Q: What does PBEsol give for Co2NiCu2 (R3m) (-1.5% biaxial strain in the (0001) plane)?
A: The strain normal to the (0001) plane is 0.923 %.

Task: estimate the PBEsol result for CuCo₆ (R-3m) (-1% biaxial strain in the (0001) plane).
Answer: strain normal to the (0001) plane 0.546 %

Task: estimate the rev-vdW-DF2 result for GeScSbTe4 (R3m) (+0.8% biaxial strain in the (0001) plane).
Answer: strain normal to the (0001) plane -0.772 %

Task: estimate the PBEsol result for HfN (P63/mmc) (+0.5% biaxial strain in the (0001) plane).
Answer: strain normal to the (0001) plane -0.221 %